{"compound": "Ba₆Ge₂I₃Cl", "space_group": "No. 12", "method": "r²SCAN+rVV10", "electric field gradient Vzz at Ge [×10²¹ V/m²]": 2.24, "EFG asymmetry parameter η at the Ge site": 0.57, "Ge quadrupolar coupling constant CQ (absolute value) [MHz]": 10.6, "highest nuclear quadrupole resonance frequency of germanium [MHz]": 1.72, "electric field gradient Vzz at Cl [×10²¹ V/m²]": -2.14, "EFG asymmetry parameter η at the Cl site": 0.18}
{"compound": "C11H12Cl3N2O2PS", "space_group": "P-1", "method": "r²SCAN+rVV10", "electric field gradient Vzz at P [×10²¹ V/m²]": -2.38, "EFG asymmetry parameter η at the P site": 0.63, "electric field gradient Vzz at S [×10²¹ V/m²]": 18.7, "EFG asymmetry parameter η at the S site": 0.80, "S quadrupolar coupling constant CQ (absolute value) [MHz]": 31.4, "highest nuclear quadrupole resonance frequency of sulfur [MHz]": 17.3}
{"compound": "MnAu₄Al₂", "space_group": "No. 139", "method": "r²SCAN", "electric field gradient Vzz at Mn [×10²¹ V/m²]": 0.73, "EFG asymmetry parameter η at the Mn site": 0.00, "Mn quadrupolar coupling constant CQ (absolute value) [MHz]": 5.81, "highest nuclear quadrupole resonance frequency of manganese [MHz]": 1.74, "electric field gradient Vzz at Al [×10²¹ V/m²]": 0.71, "EFG asymmetry parameter η at the Al site": 0.46}
{"compound": "Ca₂Mg(BO₃)₂", "space_group": "No. 166", "method": "r²SCAN", "electric field gradient Vzz at Ca [×10²¹ V/m²]": 2.67, "EFG asymmetry parameter η at the Ca site": 0.00, "Ca quadrupolar coupling constant CQ (absolute value) [MHz]": 2.64, "highest nuclear quadrupole resonance frequency of calcium [MHz]": 0.565, "electric field gradient Vzz at Mg [×10²¹ V/m²]": -0.70, "EFG asymmetry parameter η at the Mg site": 0.00}
{"compound": "Fe(H2PO4)3", "space_group": "R-3c", "method": "r²SCAN+U", "electric field gradient Vzz at Fe [×10²¹ V/m²]": -1.26, "EFG asymmetry parameter η at the Fe site": 0.00, "electric field gradient Vzz at H [×10²¹ V/m²]": 3.89, "EFG asymmetry parameter η at the H site": 0.08, "H quadrupolar coupling constant CQ (absolute value) [MHz]": 0.269, "highest nuclear quadrupole resonance frequency of hydrogen [MHz]": 0.207}
{"compound": "Y₂Ag₃SnTe₆", "space_group": "No. 12", "method": "r²SCAN+rVV10", "electric field gradient Vzz at Y [×10²¹ V/m²]": -0.82, "EFG asymmetry parameter η at the Y site": 0.87, "electric field gradient Vzz at Sn [×10²¹ V/m²]": 4.92, "EFG asymmetry parameter η at the Sn site": 0.23}
{"compound": "BaCaPd₄Sn₂", "space_group": "No. 187", "method": "r²SCAN", "electric field gradient Vzz at Ba [×10²¹ V/m²]": -16.2, "EFG asymmetry parameter η at the Ba site": 0.00, "Ba quadrupolar coupling constant CQ (absolute value) [MHz]": 92.5, "highest nuclear quadrupole resonance frequency of barium [MHz]": 46.2, "electric field gradient Vzz at Ca [×10²¹ V/m²]": -2.56, "EFG asymmetry parameter η at the Ca site": 0.00}
{"compound": "Ba₃Pu₂MoO₉", "space_group": "No. 7", "method": "r²SCAN+U", "electric field gradient Vzz at Mo [×10²¹ V/m²]": -9.41, "EFG asymmetry parameter η at the Mo site": 0.09, "Mo quadrupolar coupling constant CQ (absolute value) [MHz]": 5.00, "highest nuclear quadrupole resonance frequency of molybdenum [MHz]": 1.50}